1. monoclinic Cd2SrWO6 (C2/m): HSE06 hybrid DFT computed minimum direct energy gap 3.456 eV